Calculated properties

With HSE06 on r²SCAN geometries, we obtain for an O atom (bonded to 3 In and 1 Zn; to 2 In and 1 Zn without the defect; 3.44 Å from the defect) at interstitial H (charge +1; as a hydroxyl; nearest metals In at 2.6 Å, In at 2.6 Å, Ga at 2.8 Å, Zn at 3.4 Å and In at 3.5 Å) in low-density a-InGaZnO4 model with ρ = 4.75 g·cm⁻³ (remark: such values missed their lab check; a learned potential made the glass; the sign means little, as η is near 1) a ¹⁷O quadrupole coupling C_Q (eQV_zz/h) of 2.57 MHz.